Simulation summary

Formula & Case & Functional & Remark & Result \\
\hline
SiCl2N(CH3)2 adsorbed on Si-terminated hexagonal MoSi2(10-11) & - & rev-vdW-DF2 & - & net Bader charge on the adsorbate -0.50 e; work function change on adsorption (one adsorbate per 1.07 nm²) -0.39 eV; highest harmonic wavenumber of the adsorbate 3051 cm-1 \\
atomic Si adsorbed on Al/Co-terminated CoAl(110) & - & rev-vdW-DF2 & - & net Bader charge on the adsorbate 0.02 e; work function change on adsorption (one adsorbate per 0.91 nm²) -0.05 eV; highest harmonic wavenumber of the adsorbate 312 cm-1 \\
HfCp(NMe2)3 adsorbed on bare NiAl(110) & molecular adsorption, coverage 1.08 nm⁻² & r2SCAN+rVV10 & - & net Bader charge on the adsorbate -0.18 e; work function change on adsorption -1.83 eV \\
GaI$_3$ adsorbed on silanol-terminated α-cristobalite SiO$_2$(101), 4.9 single (non-geminal) silanols per nm² & molecular adsorption, coverage 0.61 nm⁻² & r2SCAN+rVV10 & - & net Bader charge on the adsorbate 0.01 e; vacuum level shift on adsorption 0.32 eV \\
1,3-dimethylimidazol-2-ylidene adsorbed on β-Si3N4(0001) with 6.0 NH2 and 6.0 NH per nm² & molecular adsorption, coverage 0.67 nm⁻² & r2SCAN+rVV10 & - & net Bader charge on the adsorbate 0.02 e; vacuum level shift on adsorption -0.15 eV \\
star-C4 adsorbed on Al/Rh-terminated RhAl(110) & star-C4: three bare carbon atoms around a fourth & rev-vdW-DF2 & - & net Bader charge on the adsorbate -2.43 e; work function change on adsorption (one adsorbate per 1.01 nm²) 0.10 eV; highest harmonic wavenumber of the adsorbate 1080 cm-1 \\
cyclic C(C(C)(CH$_3$))CHCHC(C)CHCH adsorbed on Ru(10$\bar{1}$1) & - & rev-vdW-DF2 & - & net Bader charge on the adsorbate -1.43 e; work function change on adsorption (one adsorbate per 1.59 nm²) -0.62 eV; highest harmonic wavenumber of the adsorbate 3064 cm-1 \\
Hf(OEt)4 adsorbed on bare TiN(100) & coverage 0.56 per nm², intact & r2SCAN+rVV10 & - & net Bader charge on the adsorbate -0.45 e; work function change on adsorption -0.53 eV \\
SiPh(OMe)3 adsorbed on hydroxylated α-Al2O3(0001), with 15.3 bridging OH per nm² & molecular adsorption, coverage 0.73 nm⁻² & r2SCAN+rVV10 & - & net Bader charge on the adsorbate 0.03 e; vacuum level shift on adsorption -0.39 eV \\
Cl atom adsorbed on bare GaN(10$\bar{1}$0) & 1.01 adsorbates per nm² & r2SCAN+rVV10 & - & net Bader charge on the adsorbate -0.62 e; vacuum level shift on adsorption 0.58 eV; magnitude of the adsorbate's Hirshfeld spin moment 0.03 μB \\
adsorbed C2 on Hf/N-terminated HfN(100) & - & rev-vdW-DF2 & the program warned about an electronic state & net Bader charge on the adsorbate -1.27 e; work function change on adsorption (one adsorbate per 1.03 nm²) 0.98 eV; highest harmonic wavenumber of the adsorbate 1795 cm-1 \\
ZrCl$_4$ on clean monoclinic HfO$_2$(001) & molecular adsorption, coverage 0.95 nm⁻² & r2SCAN+rVV10 & partly dissociated, with a bond stretched by over 18%; the surface is metastable, as it has a lower form; a bond of the surface opens & net Bader charge on the adsorbate -0.15 e; vacuum level shift on adsorption 0.77 eV \\
atomic H adsorbed on Si-terminated CoSi2(111) & - & rev-vdW-DF2 & - & net Bader charge on the adsorbate -0.40 e; work function change on adsorption (one adsorbate per 1.12 nm²) -0.07 eV; highest harmonic wavenumber of the adsorbate 1497 cm-1 \\
SiH2Cl2 adsorbed on fluorinated monoclinic ZrO2(-111), with 18.0 F per nm² & coverage 0.75 per nm², intact & r2SCAN+rVV10 & the surface is metastable, as it has a lower form & net Bader charge on the adsorbate 0.04 e; vacuum level shift on adsorption -0.36 eV \\
NEt3 adsorbed on Co(0001), with a full layer of H in fcc hollows & molecular adsorption, coverage 1.19 nm⁻² & r2SCAN+rVV10 & - & net Bader charge on the adsorbate 0.03 e; work function change on adsorption -0.58 eV; magnitude of the adsorbate's Hirshfeld spin moment 0.01 μB \\
(CH3)2NNH2(ads) on N-precovered Rh(111) with an N areal density of 6.0 × 10^14 cm⁻² & slab cell with a surface area of 1.01 nm² & rev-vdW-DF2 & the layer has a lower arrangement that the search missed & net Bader charge on the adsorbate 0.37 e; work function change on adsorption -1.68 eV; highest harmonic wavenumber of the adsorbate 3350 cm-1 \\
tBuNH2 adsorbed on Si(100)-(2×1), with one Cl on each dimer atom & molecular adsorption, coverage 0.85 nm⁻² & r2SCAN+rVV10 & at best metastable, as a reacted form is lower in r2SCAN+rVV10 & net Bader charge on the adsorbate 0.02 e; vacuum level shift on adsorption -0.07 eV \\
O$_3$ adsorbed on unsupported graphene & molecular adsorption, coverage 0.77 nm⁻² & r2SCAN+rVV10 & - & net Bader charge on the adsorbate -0.26 e; work function change on adsorption 1.01 eV \\
Mo(CCHCHCHCHCH)(C$_6$H$_6$) (with cyclic CCHCHCHCHCH) adsorbed on the Mo(111) slab & - & rev-vdW-DF2 & - & net Bader charge on the adsorbate -1.65 e; work function change on adsorption (one adsorbate per 1.55 nm²) -0.50 eV; highest harmonic wavenumber of the adsorbate 3090 cm-1 \\
SiCH3 adsorbed on Si-terminated C54-TiSi2(111) & - & rev-vdW-DF2 & - & net Bader charge on the adsorbate -0.15 e; work function change on adsorption (one adsorbate per 1.36 nm²) -0.26 eV; highest harmonic wavenumber of the adsorbate 3028 cm-1 \\
adsorbed Ir(C$_2$H$_4$) on Ir(111) with preadsorbed I at 3.9 atoms/nm² & 1.03 nm² surface supercell & rev-vdW-DF2 & - & net Bader charge on the adsorbate 0.01 e; work function change on adsorption 0.02 eV; highest harmonic wavenumber of the adsorbate 3101 cm-1 \\
hexafluorobutadiene adsorbed on bare W(110) & coverage 0.88 per nm², intact & r2SCAN+rVV10 & at best metastable, as a reacted form is lower in r2SCAN+rVV10 & net Bader charge on the adsorbate -1.78 e; work function change on adsorption 0.36 eV \\
iPrOH adsorbed on a free monolayer of h-BN & molecular adsorption, coverage 0.74 nm⁻² & r2SCAN+rVV10 & - & net Bader charge on the adsorbate 0.00 e; vacuum level shift on adsorption -0.27 eV \\
adsorbed CN on Co/Si-terminated CoSi(100) & - & rev-vdW-DF2 & - & net Bader charge on the adsorbate -0.96 e; work function change on adsorption (one adsorbate per 1.17 nm²) 0.36 eV; highest harmonic wavenumber of the adsorbate 1763 cm-1 \\
Al(C$_2$H$_5$)$_3$ on Al-terminated θ-CuAl$_2$(001) with 8.2 preadsorbed Cl atoms per nm² & 1.46 nm² surface supercell & rev-vdW-DF2 & the surface itself rearranges & net Bader charge on the adsorbate 0.07 e; work function change on adsorption 0.04 eV; highest harmonic wavenumber of the adsorbate 2998 cm-1 \\
CH$_3$CH(CH$_3$)NCHC adsorbed on the (111) facet of NiSi$_2$ with Si as the terminating layer & - & rev-vdW-DF2 & - & net Bader charge on the adsorbate -1.67 e; work function change on adsorption (one adsorbate per 1.15 nm²) -0.89 eV; highest harmonic wavenumber of the adsorbate 3021 cm-1 \\
OH adsorbed on fluorinated rutile SnO2(110), with 4.7 terminal F and 4.7 bridging F per nm² & coverage 0.78 per nm², intact & r2SCAN+rVV10 & - & net Bader charge on the adsorbate 0.05 e; vacuum level shift on adsorption -0.26 eV; magnitude of the adsorbate's Hirshfeld spin moment 0.93 μB \\
CH3C(CH2)N adsorbed on Si-terminated TaSi2(10-12) & - & rev-vdW-DF2 & the surface itself rearranges & net Bader charge on the adsorbate -1.75 e; work function change on adsorption (one adsorbate per 1.53 nm²) -0.46 eV; highest harmonic wavenumber of the adsorbate 3024 cm-1 \\
SiH2(NEt2)2 adsorbed on bare Si0.5Ge0.5(100), with buckled dimers (p(2×2)) & molecular adsorption, coverage 0.41 nm⁻² & r2SCAN+rVV10 & one random arrangement of the alloy & net Bader charge on the adsorbate -0.08 e; vacuum level shift on adsorption -0.84 eV \\
N(CH3)2 adsorbed on Si-terminated PtSi(011) (axes b < a < c) & - & rev-vdW-DF2 & - & net Bader charge on the adsorbate -0.68 e; work function change on adsorption (one adsorbate per 1.58 nm²) -0.39 eV; highest harmonic wavenumber of the adsorbate 3008 cm-1 \\
AlCl3F adsorbate on RuAl(100), Al-terminated & - & rev-vdW-DF2 & - & net Bader charge on the adsorbate -1.35 e; work function change on adsorption (one adsorbate per 1.07 nm²) 0.85 eV; highest harmonic wavenumber of the adsorbate 452 cm-1 \\
H atom adsorbed on bare NiO(100) & 0.73 adsorbates per nm² & r2SCAN+rVV10 & no Hubbard U & net Bader charge on the adsorbate -0.08 e; vacuum level shift on adsorption 0.07 eV; magnitude of the adsorbate's Hirshfeld spin moment 0.13 μB \\